First-principles data

[DFT-PBEsol] ZnSiO3 [R32], -1.5% (0001) biaxial strain: strain perpendicular to the (0001) plane = 0.868 %
[DFT-HSE06] Cd3Zn5S6Te2 [P3m1], -1.6% biaxial strain in the (0001) plane: strain perpendicular to the (0001) plane = 1.096 %
[DFT-r2SCAN] LuIrAl [P-62m], -3.6% (0001) biaxial strain: strain perpendicular to the (0001) plane = 6.205 %
[r2SCAN+rVV10] NbMo3SSe7 [P3m1], +0.8% (0001) biaxial strain: strain perpendicular to the (0001) plane = -0.329 %